At the DFT (r2SCAN) level, an O atom (bonded to 1 In, 1 Ga and 2 Zn; 3.48 Å from the defect) at interstitial H (charge -1; as a hydroxyl; nearest metals Zn at 2.5 Å, In at 2.7 Å, In at 2.7 Å, In at 2.9 Å and Ga at 3.1 Å) in amorphous In-Ga-Zn-O (In:Ga:Zn = 4:2:3) (remark: such values missed their lab check; a learned potential made the glass; it may ionize in a larger cell; metals trap two of the electrons, and in HSE06 such forms are almost never as stable as charge +1) shows a ¹⁷O quadrupole coupling constant (C_Q) of 2.34 MHz and a quadrupolar asymmetry parameter ηQ of 0.89.